First-principles data

Sc5Ga2Si [Fmmm, orthorhombic], neutral point defect Ga_i, periodic cell with 32 atoms | HISS | density of states within about 0.4 eV of the Fermi level 0.542 states/eV per atom
Co3Ga2 [P4/mmm, tetragonal], (110) surface plane, film 7.9 angstroms in thickness | HSE03 | calculated band gap 0.00 eV
Y6CSe5 [C2/m], (010) surface, 17.8 Å film | LDA | work function 2.97 eV
Ca2Zr3O8 [C2/m, monoclinic], (100) surface plane, film 15.7 angstroms in thickness | LDA | calculated smallest direct gap 3.794 eV
NaSr2Pb2B3N6 [Fmmm, orthorhombic] | GGA-PBEsol (remark: doubtful) | hole mass (harmonic mean over directions) 0.542 m_e
Pd4S [P-421c, tetragonal] | GGA-PBEsol | elastic constant C33 232.2 GPa | elastic constant C44 40.17 GPa | Poisson's ratio (Hill average) 0.378 | longitudinal speed of sound in a polycrystal 4.810 km/s | transverse speed of sound in a polycrystal 2.133 km/s | elastic Debye temperature 294.4 K
La6InSn2 [P-62m, hexagonal] | PET-OMat-S (machine-learned potential) | shear modulus (Hill average) 11.72 GPa | Young's modulus (Hill average) 31.84 GPa | elastic constant C11 55.03 GPa | elastic constant C12 33.46 GPa | elastic constant C13 33.50 GPa | elastic constant C33 37.50 GPa
SrZnGa [Imm2] | BEEF-vdW | density of states within about 0.2 eV of the Fermi level 0.452 states/eV per atom
SrMgAg2Zn2 [P-3m1] | MVS | density of states within about 0.2 eV of the Fermi level 0.400 states/eV per atom
InP, point defect Se_In, on 1 of 16 sublattice sites | r²SCAN | lattice constant a 5.916 Å | mean distance from the doped site to its 4 nearest neighbours 2.611 Å | change in volume per atom 0.587 %
ordered HgSe0.5Te0.5 [I-42d, tetragonal], (110) surface plane, film 6.7 angstroms in thickness | r²SCAN | electron affinity 4.35 eV
orthorhombic LaTaO4, (110) surface plane, film 7.6 angstroms in thickness | HSE | calculated band gap 5.37 eV
ScIn2AlN4 [P3m1, trigonal], point defect Zn_Al, on 1 of 4 sublattice sites | LDA (remark: doubtful: the moment doesn't fit the electron count, so bands are partly filled on this k-mesh) | net spin moment of the cell 0.738 μB | largest spin moment on one atom 0.144 μB
NaMg2AlS4 [I-42m, tetragonal] | GGA-PBEsol | energy of formation -1.30 eV per atom
MnZnGa2 [P4/mmm], Cu substituting for Zn, 1 in 8 | r2SCAN+rVV10 | density of states within about 0.4 eV of the Fermi level 0.249 states/eV per atom | net spin moment of the cell 0.000 μB | largest spin moment on one atom 3.620 μB
BaBF5 [Pmn21, orthorhombic], (100) surface plane, film 7.4 angstroms in thickness | PBEsol+D3 (remark: doubtful: it includes the strain energy of another functional's geometry) | surface energy 0.59 J/m²
sanmartinite (ZnWO4), point defect P_Zn, on 1 of 8 sublattice sites | GGA-PBEsol | substitution energy 2.42 eV
BaPd2SnSb [P4/nmm, tetragonal] | PET-MAD-S 1.6 (machine-learned potential) | elastic constant C44 4.22 GPa | Poisson's ratio (Hill average) 0.414
Ag3SF2 [C2/m, monoclinic] | r2SCAN-L | density of states within about 0.4 eV of the Fermi level 0.268 states/eV per atom
AgAl7 [P4/mmm, tetragonal], neutral point defect Al_i, 32-atom supercell, Al-rich conditions | PET-OMat-S (machine-learned potential) | defect formation energy 2.03 eV
Zr2PdGe2 [P4/mbm, tetragonal] | r²SCAN (remark: doubtful: the average over energy may be far from the value at the Fermi level itself, and can even change the other way) | density of states within about 0.2 eV of the Fermi level 0.436 states/eV per atom
MnGaGe [P4/nmm, tetragonal], point defect Zn_Ga, on 1 of 8 sublattice sites | PBEsol+DMFT | largest lasting moment of a d shell in the paramagnet 2.463 μB | largest instantaneous moment of a d shell 2.933 μB
UFeGa [P-62m] | GGA-PBEsol | density of states within about 0.4 eV of the Fermi level 1.694 states/eV per atom | spin polarisation near the Fermi level 17.49 % | largest spin moment on one atom 0.524 μB
orthorhombic Cu2GeSe3 [Imm2, orthorhombic], point defect Ti_Cu, on 1 of 10 sublattice sites | HSE | net spin moment of the cell 1.632 μB | largest spin moment on one atom 1.351 μB
Sb3Se4 [C2/m, monoclinic], 2D sheet, 2L | LDA (remark: doubtful: the cells may differ in a second way, such as a distortion that only some of them made, so their differences needn't come from the stated change) | density of states within about 0.2 eV of the Fermi level 0.241 states/eV per atom
Ag8Al3 [C2/m, monoclinic], neutral point defect V_Al (next to 12 Ag), 33-atom supercell, Al-rich conditions | GGA-PBEsol | defect formation energy 1.19 eV
GeSiCSn [Pmm2, orthorhombic], (010) surface plane, film 9.4 angstroms in thickness | GGA-PBEsol | surface energy 1.12 J/m²
Ti2CAs [R-3m], (11-20) surface, 6.3 Å film | r²SCAN | surface energy 1.93 J/m²
Mg2Si [P-62m], neutral Si interstitial, 54-atom cell, Mg-rich | MS-PBEl (remark: doubtful: it includes the strain energy of another functional's geometry) | defect formation energy -0.31 eV
TaAgS2 [P63/mmc], (10-10) surface, 8.5 Å film | GGA-PBEsol | surface energy 1.11 J/m²
SrCuBiS3 [P21/m, monoclinic], (010) surface plane, film 5.9 angstroms in thickness | PBEsol+D3(BJ) (remark: doubtful: it includes the strain energy of another functional's geometry) | surface energy 1.08 J/m²
NiAuIn2 [P-3m1, trigonal], (10-10) surface plane, film 7.2 angstroms in thickness | GGA-PBEsol | calculated band gap 0.00 eV